V_O with added H near the a-ZrO2/a-Al2O3 interface, in the amorphous Al2O3, 0.1 Å away from interface 1 / hybrid DFT (HSE06) (remark: one site in one model; the defect moves or rebonds away from this site; a lower structure may be missing; the passivant doesn't stay bonded at the defect; includes a wider rearrangement of the stack; not checked against measurements) / passivation reaction energy (negative if exothermic) exchanging atoms with H2 molecules (Fermi level at mid-gap of amorphous ZrO2): -0.31 eV
amorphous Si3N4 functionalized with NH2 (4.3/nm²) and NH (4.3/nm²), etch step (*N)3Si(NH2) + HF(g) + HF(g) → (*N)3SiF + HF(g) + NH3(g) (HF replacing NH2, with a second HF as the proton's relay), four-coordinate Si site, Si-N = 1.72/1.75/1.77/1.77 Å in the initial state, 1.72 Å bond dissociates, 1.16 nm² periodic cell / transition-state theory on RPBE//r2SCAN+rVV10 (remark: r2SCAN+rVV10 missed its lab check on barriers; a higher saddle may lie on the way; a proton is already shared or passed in the adsorbed state; its edge-sharing tetrahedra may be unusually reactive; one patch of a glass that a learned potential made; one site of one small amorphous model; the saddle covers only a later part of the step; the surface is metastable, as it has a lower form) / log10 of the rate constant of crossing the barrier in s⁻¹ (from the adsorbed state, 25 °C): -7.6 / log10 of the rate constant of crossing the barrier in s⁻¹ (from the adsorbed state, 250 °C): 1.5 / log10 of the rate constant of crossing the barrier in s⁻¹ (from the adsorbed state, 600 °C): 6.4
reaction NH3* → NH2* + H* on Ru(0001) precovered with 1.3 hfac per nm², 1.59 nm² cell, hfac: hexafluoroacetylacetonate / harmonic transition-state theory on optB88-vdW//rev-vdW-DF2 (remark: the same calculation in rev-vdW-DF2 missed its lab check on clean surfaces' barriers) / log10 of the forward rate constant in s⁻¹ (200 °C): -0.7 / log10 of the forward rate constant in s⁻¹ (300 °C): 1.8 / log10 of the forward rate constant in s⁻¹ (400 °C): 3.6 / log10 of the backward rate constant in s⁻¹ (300 °C, per site at unit coverages): 3.1
fluorinated (-111) surface of monoclinic ZrO2 with 18.0 F atoms per nm², reaction Zr* + 4 F* + 2 CH3SH(g) → Zr vacancy + ZrF2(SCH3)2(g) + 2 HF(g) at a top Zr atom (originally bonded to 6 F; already out on the surface, 6.4 Å from its lattice site), reconstructed surface, 1.33 nm² cell / ωB97M-V//r2SCAN+rVV10 (remark: r2SCAN+rVV10 missed its lab check on which materials etch; the surface has many rebuilt forms, and lower ones may exist; the surface is metastable, as it has a lower form) / overall reaction energy per atom removed: 4.49 eV